Simulation summary

Q: What does rev-vdW-DF2 give for Al(CH₃CH(CH₂)CH₃)F₂(ads) on CoAl(110) terminated by a mixed Al/Co layer?
A: The shortest bond from adsorbate Al to surface Co is 2.35 Å, the shortest bond from adsorbate Al to surface Al is 2.88 Å, the shortest bond from adsorbate F to surface Al is 1.96 Å, the Al-C bond length within the adsorbate is 1.98 Å, the C-C bond length within the adsorbate is 1.53 Å and the C-H bond length within the adsorbate is 1.15 Å.